Calculated properties

crystal; symmetry; system; functional; remark; result
Ca2CrSiO7·3H2O; R3; -; r²SCAN+rVV10; -; "density 2.62 g/cm³; energy above competing phases 100 meV/atom; cohesive energy 4.76 eV/atom"
Mo3 Te5; R-3m; -; r²SCAN+rVV10; the magnetic order is undecided; "largest atomic moment 0.27 μB; magnetisation 0.01 T; size of the spin polarisation at Fermi level 85 %; lead of parallel spins over the best other order 1 meV per magnetic atom"
In1 Na1 Sb1 Sn1; R-3m; -; r²SCAN+rVV10; -; volume 32 Å³ per atom
Be3 O7 Zr2; P-42₁m; -; r²SCAN; -; calculated band gap 4.2 eV
Ga1 In2 Mg1; Cmcm; -; r²SCAN; -; volume 24 Å³ per atom
Bi2 Sn3; R-3m; -; r²SCAN+rVV10; -; net moment 0.0 μB per atom
sulphur; R-3; (10-11) facet; r²SCAN+D4; -; ionization potential 5.9 eV
AlSnAsO4; P1; -; r²SCAN+rVV10; -; "density 5.25 g/cm³; energy above competing phases 131 meV/atom; cohesive energy 5.16 eV/atom"
Mg3 O2 S1; Pmm2; -; r²SCAN+rVV10; -; net moment 0.0 μB per atom
Ca1 O4 Ti2; I4₁/a; -; r²SCANh; -; "largest atomic moment 0.66 μB; magnetisation 0.00 T; lead of parallel spins over the best other order -25 meV per magnetic atom"
Ge1 O6 Sn2; Pbcn; -; r²SCAN+rVV10; -; energy of formation -1.9 eV per atom
Ir1 O12 Sc2 Ti3; P312; -; r²SCAN+U; -; "density 5.10 g/cm³; energy above competing phases 52 meV/atom"
Ca1 Mn1 N3 Ti1; C2/m; -; r²SCAN; -; energy of formation -1.3 eV per atom
Bi2GeTe4; R-3m; -; r²SCAN+D4; -; net moment 0.0 μB per atom
Mo1 Ni6 O9; R-3; -; r²SCAN+U; -; bulk modulus 160 GPa
Cr₄CH₃; Pm-3m; element: C; r²SCAN, initial state alone; -; "mean initial-state estimate of the C 1s binding energy 283.79 eV; range of the initial-state estimates of C 1s over the sites 0.00 eV"